Task: estimate the r2SCAN result for a silicon substitutional on tantalum (SiTa) in AlTa2C in P6_3/mmc.
Answer: local magnetic moment on Si 0 μB, defect relaxation volume -4.0 Å3 and closest Si-C contact 2.00 Å

Q: What does r²SCAN+rVV10 give for a gain peak (mostly the bend of NH bonded to two Si) in the infrared difference spectrum (after less before, reacting groups only, field normal to the surface, 20 cm-1 line width) of the step N-H* + HfCl4 → N-HfCl3* + HCl on (10-10) face of beta-Si3N4 carrying 4.5 NH2 sites and 4.5 NH sites per nm² (1.3 nm² supercell) (remark: not checked against measurements; the product may have lower forms)?
A: The IR intensity gain per cell, expressed as a single line of equal peak height is 1.4 km/mol.